Formula & System & Functional & Remark & Ruthenium 3d5/2 core-electron binding energy shift (ΔCEBE) from the same level in the substrate [eV] \\
\hline
bare RuAl(110) & surface Ru atom (bonded to 6 Al and 4 Ru, and to N and Sn of the adsorbate; 0.2 Å above the adsorbate-free surface's top heavy atom; one of 2 alike) beside intact adsorbed Sn(NMe2)4, coverage 1.00 per nm² & RPBE ΔSCF on r²SCAN+rVV10 geometries & its lab check passed, but had no case like this; partly dissociated, with a bond stretched by over 18%; at best metastable, as a reacted form is lower & 0.41 \\